Calculated properties

bare Ta(110), ordered monolayer of the phosphonic acid C8H19O3P (R-PO(OH)2 → RPO3* + H2, R = octyl), 3.72 molecules per nm², 2 per cell by rev-vdW-DF2 (remark: this kind of calculation missed its lab check; such tilts were far too large) => mean tilt of the tails from the surface normal 50.5 degrees
molybdenum at the coincidence-lattice interface of iridium (111) with the nitrogen-terminated (111) face of TiN, 1.02 nm² of interface per solute atom, surface cell ratio 16:13, relative rotation 13.9°, residual TiN strain 0.8% / 0.8% by DFT (r2SCAN) (remark: this method missed its lab check; an idealized interface, with no sites tried inside the TiN) => Rice-Wang change in the work of separation per solute atom (negative if embrittling) (solute on the Ir fracture surface) -0.18 eV, change in the work of separation per area (solute on the Ir fracture surface) -0.03 J/m²
CH3OH* dissociation into CH3* and OH* on F-precovered Mo(321) (10.8 F/nm²), A = 1.11 nm² by RPBE//rev-vdW-DF2 (remark: not checked against measurements) => reaction energy (each species adsorbed separately) -0.53 eV
monoclinic HfO2, W_Hf–Sr_Hf complex, charge -1, spin 1/2, about C1 symmetry, nucleus: Hf with 7 O at 2.03 to 2.24 Å, 3.55 Å from the atom with the most spin by hybrid DFT (HSE06) (remark: hardly checked against measurements for such a metal; the isotropic part lacks core polarization) => isotropic ¹⁷⁷Hf hyperfine coupling a 6.08 MHz, axial ¹⁷⁷Hf hyperfine coupling b (A∥ = a + 2b) 0.39 MHz
amorphous As2Se3, one CO molecule, at one cell's bottleneck, centred 2.24 Å from the nearest atom of the undisturbed glass, closest contact C to As 2.77 Å by r2SCAN+rVV10 (remark: not checked against measurements; a learned potential made the glass; one of the path's saddles is unconfirmed, so the barrier may be too low; a lower path may be missing) => barrier to permeation (highest point of the easiest path through the glass, relative to the free gas) 0.88 eV, barrier to diffusion (highest point of the easiest path through the glass, relative to the lowest site) 1.04 eV, zero-point correction to the barrier to permeation 0.03 eV
a-In–Ga–Zn–O with cation ratio In:Ga:Zn = 1:2:1, O atom (bonded to 1 Ga and 2 Zn; to 1 In, 1 Ga and 2 Zn without the defect; 2.48 Å from the defect) at an O vacancy (charge +2; the missing O was bonded to 2 In, 1 Ga and 1 Zn; nearest metals Ga at 2.1 Å, In at 2.3 Å, Zn at 2.6 Å, In at 3.1 Å and Zn at 3.3 Å) by LAK on r2SCAN geometries (remark: such values missed their lab check; a learned potential made the glass) => quadrupole coupling C_Q of ¹⁷O 3.40 MHz
adsorbate-free Pt (111) facet, surface Pt atom (bonded to 9 Pt, and to N of the adsorbate; 0.2 Å above the adsorbate-free surface's top heavy atom) beside reacted SiMe3(NHSiMe3) (split into C5H16NSi2 (on Pt) and CH3 (on Pt)), adsorption density 0.94 nm⁻² by r2SCAN ΔSCF on r2SCAN+rVV10 geometries (remark: its lab check passed, but had no case like this; other products may be lower) => core-level Pt 4f7/2 binding energy (from the Fermi level, calibrated to one measured line) 71.25 eV, core-level Pt 4f7/2 binding-energy shift (relative to the substrate's own line) 0.18 eV, initial-state part of the Pt 4f7/2 shift (relative to the substrate's own line) 0.08 eV, final-state (screening) part of the Pt 4f7/2 shift (relative to the substrate's own line) 0.10 eV
TiSi2 (Fddd), randomly distributed substitutional Cr on Ti sites, 36% Ti-site defects, equivalent to 11.9 in every 100 lattice sites, spins initialized ferromagnetically, lattice vibrations neglected, direction-averaged by r2SCAN + Kubo-Greenwood on PBEsol geometries (remark: this functional tends to overestimate metals' moments) => residual resistivity of one spin channel alone (spin parallel to the starting moments) 570 μΩ cm, residual resistivity of one spin channel alone (spin antiparallel to the starting moments) 180 μΩ cm
O vacancy near the amorphous SiO2/amorphous InGaZnO4 interface, 0.8 Å into the amorphous InGaZnO4 from interface 1, total charge +2, reaction: among the atoms of H in the O vacancy + H on a nearby anion, a step that breaks Zn-O, Zn-O, O-H and Si-H and forms Ga-O, Zn-O, Zn-O, O-H and Si-H by DFT (r2SCAN) (remark: one path at one site in one model; a more direct path may be much lower; an end point may not be fully relaxed; only one step of a longer route, starting from an intermediate; not checked against measurements) => reverse barrier 0.87 eV
initially bare Ge(100), with buckled dimers (p(2×2)), then modified (added Br: 3.1 per nm²), recoil ejection of Br from the surface, kick along the outward normal to the Br atom, which has 1 Br-Ge bond to the surface and is outermost, 1.28 nm² cell at 0 K by r2SCAN molecular dynamics (remark: this method missed its lab check on differences between elements' cohesive energies; from the kinematics of one elastic head-on hit from behind, so not a sputtering threshold) => minimum He ion energy to give the threshold recoil 20.8 eV, minimum Ne ion energy to give the threshold recoil 5.87 eV, minimum Ar ion energy to give the threshold recoil 4.25 eV, minimum Kr ion energy to give the threshold recoil 3.78 eV, minimum Xe ion energy to give the threshold recoil 4.02 eV, minimum electron energy to give the threshold recoil 123 keV
InGaZnO4 quenched into the amorphous state at 3 K ps⁻¹, O atom (bonded to 1 In, 1 Ga and 1 Zn; 2.80 Å from the defect) at an O vacancy with one H 2.4 Å away (charge -1; as H on metal; the missing O was bonded to 2 Ga and 1 Zn; the metals nearest to the vacant site are Zn at 1.4 Å, Ga at 1.4 Å, Ga at 2.0 Å, Zn at 3.4 Å and Zn at 3.7 Å) by HSE06 on r2SCAN geometries (remark: such values missed their lab check; a learned potential made the glass; it may ionize in a larger cell; metals trap two of the electrons, and in HSE06 such forms are almost never as stable as charge +1) => quadrupole coupling C_Q of ¹⁷O 5.72 MHz
amorphous In-Zn oxide (In:Zn = 5:1), metal with a share of the trapped electrons at interstitial H (charge -1; with two electrons trapped on metals) by DFT (r2SCAN) (remark: such values missed their lab check, which had only other elements; a learned potential made the glass; most sites may ionize in a larger cell; some sites aren't minima in HSE06; most sites include a lasting rearrangement of the glass; most sites are probably less stable than at charge +1) => size of the quadrupole coupling C_Q of ¹¹⁵In (mean over 44 sites where that is In) 251 MHz, size of the quadrupole coupling C_Q of ¹¹⁵In (lowest of 44 sites where that is In) 76 MHz, size of the quadrupole coupling C_Q of ¹¹⁵In (highest of 44 sites where that is In) 422 MHz, scatter (1σ) of the size of the quadrupole coupling C_Q of ¹¹⁵In (over 44 sites where that is In) 91 MHz, size of the quadrupole coupling C_Q of ¹¹⁵In (mean over the 13 sites where it's bonded to 3 O) 338 MHz, size of the quadrupole coupling C_Q of ¹¹⁵In (mean over the 17 sites where it's bonded to 4 O) 201 MHz
HfZrO4 (Pc), Al on Hf's site next to W on Hf's site, polar orthorhombic phase, Hf and Zr in alternate (001) planes, charge -1, spin 1, about C1 symmetry, nucleus: W with 7 O at 1.98 to 2.31 Å, part of the defect and with the most spin by hybrid DFT (HSE06) (remark: transition-metal guests' couplings missed their lab check; much of the isotropic part may be the PAW potential's error; the PAW potential made test molecules' isotropic parts too large; the orbital term is left out, and may be large; the isotropic part lacks core polarization; in a test radical the isotropic part was over 25% off the all-electron value) => principal ¹⁸³W hyperfine value (smallest in size) -164 MHz, principal ¹⁸³W hyperfine value (middle in size) -192 MHz, principal ¹⁸³W hyperfine value (largest in size) -196 MHz
siloxane-bridged (0001) face of α-quartz SiO2, starting bare, with an added HCl loading of 0.7 per nm², recoil ejection of SiCl from the surface, COM kick to SiCl along the outward normal, 3 Si-O bonds to slab, group's Si at depth 1.94 Å from topmost atom, A_cell = 1.44 nm², T = 0 K by r2SCAN molecular dynamics (remark: not checked against measurements; it's so stretched that it may come apart) => outward kinetic energy left to the SiCl once it has escaped (estimated after a recoil of 36.61 eV) 12.74 eV, outward kinetic energy left to the SiCl once it has escaped (estimated after a recoil of 38.67 eV) 16.64 eV
elementary step CH3CH(CH2)CH3* → CH3C(CH2)CH3* + H* on the Al/Cu-terminated θ-CuAl2(101) surface by rev-vdW-DF2 (remark: not checked against measurements) => reaction energy (each species adsorbed separately) 0.55 eV
[Ti(C4H5O6)(OH)2(H2O)2]⁺ in aqueous solution, distorted octahedral, singlet, ligand bound by 1 alcohol O and 1 alcohol OH, protonated at carboxyl O ×2 and coordinated alcohol O; ligand, in any protonation state: L-tartrate by ωB97M-V/SMD//B3LYP-D4 with no outer waters => intrinsic atomic orbital charge on Ti 1.49 e, intrinsic atomic orbital charge on the L-tartrate ligand -0.16 e, mean intrinsic atomic orbital charge per hydroxide ligand -0.33 e, mean intrinsic atomic orbital charge per water ligand 0.16 e, intrinsic atomic orbital charge on the most positive H 0.449 e